Calculated properties

crystal & method & remark & result \\
\hline
gas-phase reaction NHF2 → NF2 + H & PBE0-D3(BJ) & not checked against measurements & enthalpy of bond dissociation at 298 K 290.3 kJ/mol; entropy of reaction at 298 K and 1 bar 112 J/(mol K) \\
gas-phase reaction SiMe3(OCH2CF3) → SiMe3 + OCH2CF3 & r²SCAN-D4//PBE0-D3(BJ) & not checked against measurements & enthalpy of bond dissociation at 298 K 467.2 kJ/mol \\
gas-phase reaction GaF2Cl → GaFCl + F & ωB97M(2)//PBE0-D3(BJ) & not checked against measurements & enthalpy of bond dissociation at 298 K 503.1 kJ/mol \\
gas-phase reaction IrCl3 → IrCl2 + Cl & ωB97M-V//PBE0-D3(BJ) & not checked against measurements; spin-orbit coupling is treated only roughly & enthalpy of bond dissociation at 298 K 228.4 kJ/mol; ΔG (298 K, 1 bar) 198 kJ/mol; ΔG (500 K, 1 bar) 177 kJ/mol; ΔG (700 K, 1 bar) 156 kJ/mol \\